First-principles data

the Fe3C-type Pt3Si(100) surface (8.3 Å thick) was studied in HSE, where its calculated band gap equals 0.00 eV.
Within BEEF-vdW, the (110) surface of MgRuCoSi (F-43m) (12.3 Å film) is found to have a density of states within about 0.2 eV of the Fermi level of 0.805 states/eV per atom.
A neutral barium-site vacancy (next to 4 Ba and 8 Sr) in Ba5Sr5Mg2 (C2/m, #12) (supercell size: 36 atoms, reference: pure elements) was studied in HSE (remark: doubtful: it includes the strain energy of another functional's geometry), where its defect formation energy equals 0.95 eV.
Within r2SCAN+rVV10, magnesium replacing vanadium in NbVO5 (Pnma, #62) (substitution level 1/4) is found to have a net spin moment of the cell of 3 μB and a largest spin moment on one atom of 0.954 μB.
Silver replacing ruthenium (site 2 of 2) in Ru3Pt5 (P4/mmm, #123) (x_Ag = 16.7%) was studied in GGA-PBEsol, where its density of states within about 0.4 eV of the Fermi level equals 1.278 states/eV per atom.
Hafnium replacing titanium in TiMoSi (P31m, #157) (substitution level 1/9) was studied in DFT-LDA (remark: doubtful: it includes the strain energy of another functional's geometry), where its substitution energy equals -0.05 eV.
GaAl2PSb2 (Imm2, #44) was studied in GGA-PBEsol, where its lowest optical phonon at the zone centre (negative if imaginary) equals 59.90 cm⁻¹.
Within HSE, Pd2NiSn4 (R-3m, #166) is found to have a density of states within about 0.4 eV of the Fermi level of 0.297 states/eV per atom.
Within r²SCAN, NiAs-type aluminium arsenide is found to have a shear modulus (Hill average) of 41.79 GPa, a Young's modulus (Hill average) of 109.2 GPa, an elastic constant C11 of 160.4 GPa, an elastic constant C12 of 63.19 GPa, an elastic constant C13 of 54.43 GPa and an elastic constant C33 of 179.6 GPa. Experimentally, AlAs (F-43m) has a shear modulus of 42.4 GPa and a Young's modulus of 116 GPa.
Within GGA-PBEsol, antimony replacing bismuth in BiFeO3 (bismuth iron oxide) (R-3, #148) (substitution level 1/8) is found to have a substitution energy of -0.44 eV.
the Mg4ZnIn5(101) surface (P4/mmm, #123) (9.4 Å thick) was studied in r²SCAN, where its surface energy equals 0.60 J/m2.
Antimony replacing tin (site 1 of 2) in CdSn3Te4 (P4/mmm, #123) (substitution level 1/12) was studied in HSE (remark: doubtful), where its density of states within about 0.4 eV of the Fermi level equals 0.175 states/eV per atom.
Within GGA-PBEsol, germanium replacing aluminum (site 1 of 2) in alpha′-aluminum trihydride (substitution level 1/18) is found to have a substitution energy of 2.51 eV.
Within r²SCAN, a neutral hydrogen interstitial in V6CrGe (Pm-3, #200) (supercell of 32 atoms) is found to have a largest shift of a host atom of 0.091 Å.
Ti3NbSi2 (Fmm2) was studied in r²SCAN, where its density equals 5.184 g/cm³, its mean distance to the nearest neighbour equals 2.581 Å, its lattice constant a equals 4.975 Å, its lattice constant b equals 8.666 Å, its lattice constant c equals 8.697 Å and its mean distance from Ti to its 15 nearest neighbours equals 2.990 Å.
The (100) surface of Pd5Ag4 (I4/mmm) (12.6 Å film) was studied in GGA-PBEsol, where its density of states within about 0.2 eV of the Fermi level equals 0.778 states/eV per atom.
A neutral Zr vacancy in vacancy-ordered double perovskite Rb2ZrCl6 (Fm-3m) (36-atom cell, from the pure elements) was studied in r2SCAN+D3(BJ), where its defect formation energy equals 14.79 eV.
Arsenic replacing tellurium (next to 3 Hg and 1 Zn) in Hg3ZnTe4 (Amm2, #38) (x_As = 12.5%) was studied in GGA-PBEsol, where its calculated gap between filled and empty levels equals 0.000 eV.
The (100) surface of Pt2NiCu3 (C2/m) (11.7 Å film) was studied in EAM (force field), where its surface energy equals 2.53 J/m2.
Within GGA-PBEsol, a neutral cobalt-site vacancy (site 3 of 3) in TaNbCo4 (P-6m2, #187) (supercell size: 36 atoms, reference: pure elements) is found to have a defect formation energy of 2.30 eV.
Ru6Co8CuAg (P1, #1) was studied in GGA-PBEsol, where its density equals 10.76 g/cm³, its mean distance to the nearest neighbour equals 2.465 Å, its lattice constant a equals 4.930 Å, its lattice constant b equals 5.258 Å, its lattice constant c equals 7.839 Å and its mean distance from Ag to its 12 nearest neighbours equals 2.648 Å.
GaAlP2 (C2/m, #12) was studied in r²SCAN, where its lattice constant a equals 13.09 Å, its lattice constant b equals 3.852 Å and its lattice constant c equals 6.672 Å.
Within r2SCAN+D3(BJ), TaMoSe3Te (Cm, #8) is found to have a density of states within about 0.4 eV of the Fermi level of 0.315 states/eV per atom.
Within GGA-PBEsol, VHf3NbC5 (Imm2) is found to have a lowest optical phonon at the zone centre (negative if imaginary) of 81.58 cm⁻¹.